When Pb2AsTaO6 (Amm2, orthorhombic) is calculated with HSE06@PBE, the calculated direct gap Eg,dir is 2.336 eV. When HfNi12Ga3 (P4/mmm, tetragonal) ((001) biaxial strain, ε = +1%) is calculated with DFT-PBE (remark: doubtful), the electronic density of states near the Fermi level (within about 0.4 eV) is 0.772 states/eV per atom. We ran r²SCAN+D3(BJ) on RuO4 (C2/c, monoclinic) and found that its electron effective mass is 2.37 m_0. We ran rev-vdW-DF2 on CsSnBrI2 perovskite (P4/mmm, tetragonal) ((001) biaxial strain, ε = -0.75%) (remark: doubtful) and found that its strain energy is 0.747 meV/atom. When HfTaN2 (P-6m2, hexagonal) is calculated with revPBE, the calculated VBM–CBM gap is 0.0 eV. When Cu2Zn3O5 (Imm2, orthorhombic) is calculated with SevenNet-l3i5 (machine-learned potential), the average volume per atom is 12 Å^3/atom. When PdNi7Ge4Si4 (Pm, monoclinic) ((001) biaxial strain, ε = +1.5%) is calculated with DFT-PBE, the electronic density of states near the Fermi level (within about 0.4 eV) is 0.338 states/eV per atom, the strain energy is 3.290 meV/atom and the mean in-plane stress (negative in compression) is 2.495 GPa. When Sc3AlN (Pm-3m) is calculated with DFT (LDA), the K0 is 125 GPa. We ran DFT-PBEsol on ordered Ta0.5Nb0.5N (Imm2, orthorhombic) (constrained to the TaWN2 lattice) and found that its calculated VBM–CBM gap is 0.0 eV. We ran DFT-PBEsol on GaAl3N4 (Pm) (+0.75% biaxial strain in the (001) plane) and found that its lattice constant a is 5.081 Å, its b is 3.153 Å, its c-axis lattice parameter is 5.392 Å, its mass per unit volume is 3.973 g/cm3, its mean nearest-neighbour distance is 1.901 Å and its shortest bond length from Ga to its first coordination sphere is 1.940 Å. We ran DFT-PBE on YNb (R-3m, rhombohedral) and found that its electronic density of states near the Fermi level (within about 0.2 eV) is 1.317 states/eV per atom, its average Fermi velocity is 4.359 10⁵ m/s and its total-energy difference E − E_Cm is 190.8 meV/atom. We ran rev-vdW-DF2 on GeSb2Te4 (R3m, rhombohedral) and found that its lattice constant a is 4.283 Å, its c-axis lattice parameter is 41.19 Å, its mass per unit volume is 6.292 g/cm3 and its mean nearest-neighbour distance is 2.993 Å. Measurements on GeSb2Te4 (stable, layered, R-3m) find a density of 6.467 g/cm³ (calculated from lattice parameters).